According to GGA-PBEsol, Ge1 N2 Sr1 in I4̄2d has a Debye temperature from elastic constants of 444.0 K.
At the TASK level, solid hydrogen peroxide (HO) in P41212 shows a calculated min. direct gap of 6.470 eV.
According to DD-PBE0, Ge1 Li2 S4 Zn1 in I4̄2m has a calculated min. direct gap of 3.799 eV. As measured, Ge1 Li2 S4 Zn1 (β, monoclinic, Pc) has a band gap of 3.49 eV.
At the r2SCAN+D3(BJ) level, Au1 P1 S1 Se1 in P1 (remark: doubtful: the gap is so narrow that the bands may be inverted) shows an effective mass of electrons of 0.32 m_e.
At the r²SCAN level, Sn1 Te4 Zr1 in I4̄ (using the TiSnTe₄ cell parameters) shows a nearest-neighbor distance averaged over all atoms of 2.759 Å and an average of the 4 shortest interatomic distances from the Zr site of 2.756 Å.
According to WC, Br1 C2 Cs1 N2 in R3̄m (remark: doubtful) has a hole conductivity effective mass (directional harmonic mean) of 3.294 m_e.
According to GFN1-xTB (tight binding), Ag2 I4 Te1 in I4/m ((100) plane strained biaxially by +0.8%) has an atomic volume of 35.7 Å3/atom.
According to r2SCAN+D3(BJ), At4 La1 Se3 Te1 Y3 in Cm (remark: doubtful) has a hole conductivity effective mass (directional harmonic mean) of 0.724 m_e.
At the r²SCAN level, Mg1 Pb4 Se5 in Immm shows a K0 of 52 GPa.
According to r²SCAN, Al3GaPAs2Sb in P1 has a hole conductivity effective mass (directional harmonic mean) of 0.245 m_e, a max. Γ phonon freq. (computed cell) of 397.5 cm-1 and a mixing enthalpy with respect to I4̄ Ga₄PAs₂Sb and I4̄ Al₄PAs₂Sb of 2.767 meV atom⁻¹.
According to r2SCAN-L, C1 Hf1 N3 Ti3 in Pm3̄m has a calculated bandgap energy of 0.00 eV.
According to GGA-PBEsol, L12 TiPd₃ (-1.5% uniaxial strain parallel to [111]) has a frequency of the lowest Γ-point optical mode (negative values denote imaginary frequencies) of 142.1 cm-1.
According to mBEEF, BaSnHgO2Cl2 in Cm has a calculated bandgap energy of 2.73 eV.
At the MACE-MPA-0 (machine-learned potential) level, CaPd2As2 in I4/mmm shows an atomic volume of 19.4 Å3/atom.
According to GGA-PBEsol, ordered Ba₀.₅Sr₀.₅Te in P4/mmm (at a pressure of 1 GPa) has a low-frequency dielectric constant of 12.4.
According to PET-MAD-S 1.6 (machine-learned potential), As2 Ga1 In2 Sb1 in P3̄m1 has an elastic modulus C44 of 37.15 GPa, a Poisson's ratio (Voigt–Reuss–Hill average) of 0.357, a speed of sound (longitudinal, polycrystalline) of 3.593 km s⁻¹, a S-wave velocity of the polycrystalline material of 1.693 km s⁻¹ and a Debye temperature from elastic constants of 198.9 K.